Calculated properties

## interstitial F solute at the symmetric tilt grain boundary of C11b MoSi2 with boundary plane (112) and tilt axis [1-10], one solute per 0.82 nm² of boundary area
r²SCAN results
remark: not checked against measurements
segregation energy at the most stable site, relative to an interstitial site in bulk MoSi2 (negative = favourable): -3.24 eV